DFT results

- BeZn$_{2}$CdS$_{4}$ [P-42m]: HSE06 (remark: doubtful: it includes the strain energy of another functional's geometry) energy of mixing from BeCd3S4 and BeZn3S4 in the P-43m structure 16.95 meV/atom